DFT results

Task: estimate the DFT (PBEsol) result for Li₄In₂Al₂Se₃S₅ (P1) (-0.5% equibiaxial strain in (100)).
Answer: longest Al–neighbour distance in the first coordination sphere 2.394 Å and out-of-plane strain ε⊥ for the (100) orientation 0.322 %

Q: What does r2SCAN meta-GGA give for La₂Cu₂AlGa₅ (Amm2)?
A: The longest Al–neighbour distance in the first coordination sphere is 2.664 Å.

Q: What does r2SCAN meta-GGA give for InAl₇As₇P (Cm) (at 6 GPa)?
A: The longest Al–neighbour distance in the first coordination sphere is 2.423 Å and the change in cell volume is -6.641 %.

Q: What does HSE06 hybrid DFT give for Cu₂InAlS₂Se₂ (P1) (at 3 GPa)?
A: The longest Al–neighbour distance in the first coordination sphere is 2.377 Å and the change in cell volume is -3.795 %.

Q: What does r2SCAN meta-GGA give for LaZn₂GaAl (Imm2) (+0.5% equibiaxial strain in (001))?
A: The longest Al–neighbour distance in the first coordination sphere is 2.610 Å and the out-of-plane strain ε⊥ for the (001) orientation is -0.563 %.

Task: estimate the HSE06 hybrid DFT result for orthorhombic YAlO₃.
Answer: longest Al–neighbour distance in the first coordination sphere 1.923 Å

Task: estimate the r2SCAN meta-GGA result for In₂Al₂NAs₃ (Pmm2) (+1% uniaxial strain parallel to [001]).
Answer: longest Al–neighbour distance in the first coordination sphere 1.906 Å and mean lateral strain ε_lat -0.333 %

Task: estimate the r2SCAN meta-GGA result for In2Al3N5 (C2/m) (+2% biaxial strain in the (001) plane).
Answer: longest Al–neighbour distance in the first coordination sphere 2.240 Å and out-of-plane strain ε⊥ for the (001) orientation -1.570 %

Task: estimate the r2SCAN meta-GGA result for Y4PtAl3 (Pmm2) (-1.5% biaxial strain in the (010) plane).
Answer: longest Al–neighbour distance in the first coordination sphere 3.080 Å and out-of-plane strain ε⊥ for the (010) orientation 1.362 %

Q: What does r2SCAN meta-GGA give for Al₂W₂O₇ (C2/m) (at 5 GPa)?
A: The longest Al–neighbour distance in the first coordination sphere is 1.833 Å and the change in cell volume is -3.091 %.

Task: estimate the HSE06 hybrid DFT result for GaAl₅SbAs₅ (Pmm2).
Answer: longest Al–neighbour distance in the first coordination sphere 2.608 Å

Task: estimate the r2SCAN meta-GGA result for Ga₂Al₃O₈ (C2/m) (-1.5% uniaxial strain parallel to [100]).
Answer: longest Al–neighbour distance in the first coordination sphere 1.956 Å and mean lateral strain ε_lat 0.479 %

Q: What does r2SCAN meta-GGA give for Mg₂AlSi₂ (Immm) (-0.8% uniaxial strain parallel to [010])?
A: The longest Al–neighbour distance in the first coordination sphere is 2.543 Å and the mean lateral strain ε_lat is 0.106 %.

Task: estimate the r2SCAN meta-GGA result for TiNbMoAl₂ (P-1).
Answer: longest Al–neighbour distance in the first coordination sphere 3.157 Å

Q: What does DFT (PBEsol) give for Co₅PdAl₆ (Cmmm)?
A: The longest Al–neighbour distance in the first coordination sphere is 3.028 Å.

Task: estimate the DFT (PBEsol) result for Fe₁₄AlSn (Cmmm).
Answer: longest Al–neighbour distance in the first coordination sphere 2.908 Å